Crystal; Space group; Theory; Splitting between the top valence band and the next same-spin band [eV]
MnNa2S6Sn2; C2/m; DFT-r2SCAN; 0.16